## 4H-SiC in P6_3mc, point defect Zr_i, minimum-energy geometry along the jump path
r2SCAN results
remark: not checked against measurements
lowest principal value of the elastic dipole (positive if it expands the crystal) (charge +4, Fermi level at the valence band top): 19.6 eV
middle principal value of the elastic dipole (positive if it expands the crystal) (charge +4, Fermi level at the valence band top): 37.6 eV
highest principal value of the elastic dipole (positive if it expands the crystal) (charge +4, Fermi level at the valence band top): 37.6 eV

## HfO2 in Pca2_1, point defect Ru_i, minimum-energy geometry along the jump path
HSE06 results
remark: a rival form or path lies close; a doubtful electronic state; not checked against measurements
lowest principal value of the elastic dipole (positive if it expands the crystal) (charge +2, Fermi level at the valence band top): 20.4 eV
middle principal value of the elastic dipole (positive if it expands the crystal) (charge +2, Fermi level at the valence band top): 23.7 eV
highest principal value of the elastic dipole (positive if it expands the crystal) (charge +2, Fermi level at the valence band top): 40.9 eV